Calculated properties

PbAgTeI in P3m1 by DFT-r2SCAN -> volume 35.5 Å³/atom
L12 YAl3 in Pm-3m by linear response in PBEsol -> electron-phonon coupling λ 0.25
V2Mg3O8 in Cmce by DFT-r2SCAN -> volume 11.0 Å³/atom
RbAg2HS2 in I4mm by r2SCAN with independent particles and r2SCAN's gap, at long wavelengths -> long-wave birefringence by independent particles 0.126, long-wave refractive index by independent particles 2.37
SnBa3S in Pnma by r2SCAN+rVV10 -> net magnetic moment 0.00 μB/atom
Al2Pt2Ca in I4/mmm, wavelength: 633, thickness: 10 by DFT-PBEsol -> least plasma energy over polarisations 4.93 eV, ratio of the second-greatest to the greatest of the three principal plasma energies 1, reflectance at 633 nm 75 %, plasmonic quality −ε1/ε2 at 633 nm 1.27, lightness L* 87, redness a* -5
ordered K0.5Na0.5VO3 in C2/c by DFT-r2SCAN -> density 2.91 g/cm³, energy above competing phases -13 meV/atom, cohesive energy 5.37 eV/atom
Sb2AsO8P in P21/m by DFT-r2SCAN -> volume 14.7 Å³/atom
ScPt2Sn in Fm-3m by DFT-PBEsol -> formation energy -0.90 eV/atom
V2O5 in Imm2 by DFT-r2SCAN -> formation energy -2.47 eV/atom; vs experiment: V2O5 (Pmmn): formation enthalpy -373 kcal/mol (298 K)
Ni4ScNd in F-43m by DFT-r2SCAN -> formation energy -0.35 eV/atom
SO3 in P21/c by DFT-r2SCAN -> electronic permittivity 2.43